Simulation summary

| crystal | symmetry | case | theory | remark | result |
|---|---|---|---|---|---|
| Nb2Te | P4/nmm | - | r²SCAN+rVV10 | - | ΔH_f -0.35 eV per atom |
| rutile SnO2 | - | vacancy on the O sublattice complexed with the H interstitial | DFT-HSE06 | the atom fills the vacancy | (+1/+3) thermodynamic transition level above the valence band edge 1.84 eV; (+1/+3) thermodynamic transition level below the conduction band edge 1.00 eV |
| NiAs-type BaO | - | neutral vacancy on the Ba sublattice, Ba-rich | DFT-r2SCAN | - | E_form 6.92 eV |
| Ba3GeO5 | P4/ncc | (101) surface, ending in half a plane of O over O, O, Ba2O, O, Ba2Ge2, O, Ba2O, O, O, 2 O and O, from the bulk band edges | DFT-r2SCAN | - | ionization potential (IP) 4.43 eV |
| sodium zinc phosphide (NaZnP) | P4/nmm | electron self-trapping | DFT-r2SCAN | no self-trapped carrier was found | stabilisation energy of the self-trapped state 0.00 eV |
| alpha-TiNBr | Pmmn | O on the Br site, in equilibrium with the phases into which the crystal would decompose | r²SCAN+rVV10 with HSE06 band edges | - | formation energy (E_F = E_g/2) 1.84 eV |
| cadmium telluride (CdTe) | P6_422 | interstitial Te | r²SCAN+rVV10 with HSE06 band edges | - | (0/+2) thermodynamic transition level above the valence band edge 0.09 eV; (0/+2) thermodynamic transition level below the conduction band edge 0.83 eV |
| silver indium gallium oxide (Ag2InGaO4) | P-3m1 | - | r²SCAN with HSE06 band edges | only lower bounds | p-type doping limit above the VBM -0.45 eV; depth of the n-type pinning level below E_C -0.40 eV |
| MgGeTe2 | R-3m | Te on Ge's site | r²SCAN+rVV10 with HSE06 band edges | further charges may be stable | PL FWHM (300 K, electron capture, initial charge +1) 0.23 eV |
| AsSF | P2_1/m | vacancy on the F sublattice, in the growth that favours it most | r²SCAN+rVV10 with HSE06 band edges | further charges may be stable | formation energy (E_F = E_g/2) 0.85 eV |
| Cu2CdGeTe4 | I-42m | Ge vacancy | r²SCAN+rVV10 with HSE06 band edges | further charges may be stable | (−2/+2) thermodynamic transition level above the valence band edge 0.26 eV; (−2/+2) thermodynamic transition level below the conduction band edge 0.43 eV; (−3/−2) thermodynamic transition level above the valence band edge 0.64 eV; (−3/−2) thermodynamic transition level below the conduction band edge 0.05 eV |
| BaYCuTe2Se | Cmcm | Mg on the Cu site | r²SCAN+rVV10 with HSE06 band edges | - | (0/+1) thermodynamic transition level above the valence band edge 1.24 eV; (0/+1) thermodynamic transition level below the conduction band edge 0.03 eV |
| defect chalcopyrite ZnGa2Te4 | - | N on the Te site, in the growth that favours it most | r²SCAN+rVV10 with HSE06 band edges | further charges may be stable | formation energy in the 0 charge state with the Fermi level at the valence band maximum 2.85 eV; formation energy in the -1 charge state with the Fermi level at the valence band maximum 3.02 eV |
| C6H5Ag2BrO5S | P2_1/c | - | r²SCAN+rVV10 | - | exfoliation energy 22.4 meV Å⁻²; exfoliation energy 28 meV/atom; E_exf (unrelaxed layer) 27.3 meV Å⁻²; monolayer E_vac − E_VBM 5.29 eV |
| intermetallic Y4Ni3Pt (101) surface | Pm | terminated by Y over Y, Ni and Pt and, on the other side, terminated by Y over Y, Ni and Ni | DFT-r2SCAN | - | mean specific surface energy 1.23 J m-2; mean direction-averaged surface stress (tensile positive) 1.5 N/m |
| Ca0.25Gd0.75TiO3 | Pnma | randomly substituted solid solution | DFT-HSE06 | - | calculated energy band gap 1.28 eV |
| ordered Mg0.5Cd0.5Te | R3m | Al on the Mg site | r²SCAN+rVV10 with HSE06 band edges | - | (0/+1) thermodynamic transition level above the valence band edge 2.19 eV; (0/+1) thermodynamic transition level below the conduction band edge 0.03 eV |
| ScGa(BO3)2 (10-11) surface | R-3 | terminated by a half-occupied layer of Ga over O | DFT-r2SCAN | - | occupied surface-state energy relative to the VBM 0.48 eV; isotropic surface stress f (tensile positive) -0.3 N/m |
| KAl2Br7 | P21/c | (001) surface, ending in Br (out of KBr3) over AlBr, Br, KBr2 (out of KBr3) and Br, from the bulk band edges | DFT-HSE06 | - | CBM depth below vacuum 2.72 eV |
| lanthanum phosphide (LaP2) | Cc | - | DFT-r2SCAN | - | ΔH_f -1.27 eV per atom |
| calcium telluride (CaTe2) | Pa-3 | As on the Te site, in the growth that favours it most | r²SCAN+rVV10 with HSE06 band edges | - | formation energy in the +3 charge state with the Fermi level at the valence band maximum 0.80 eV; formation energy in the +2 charge state with the Fermi level at the valence band maximum 1.21 eV; formation energy in the +1 charge state with the Fermi level at the valence band maximum 0.97 eV; formation energy in the 0 charge state with the Fermi level at the valence band maximum 1.86 eV; formation energy in the -1 charge state with the Fermi level at the valence band maximum 2.88 eV |
| NaHf2(AsO4)3 | R-3c | O vacancy, site 36f at 0.01 0.19 0.19 | r²SCAN with HSE06 band edges | further charges may be stable | (0/+2) thermodynamic transition level above the valence band edge 1.88 eV; (0/+2) thermodynamic transition level below the conduction band edge 4.32 eV |
| barium vanadium selenide (Ba3V2Se8) | R-3m | (01-15) facet, terminated by 3 Se over Se, from the bulk band edges | r²SCAN+rVV10 | - | CBM depth below vacuum 4.41 eV |
| pyroxene-type BiGaO3 | - | neutral vacancy on the Ga sublattice, Ga-rich | DFT-r2SCAN | - | formation energy of the unrelaxed defect 10.35 eV; total magnetic moment change ΔM 1 μ_B |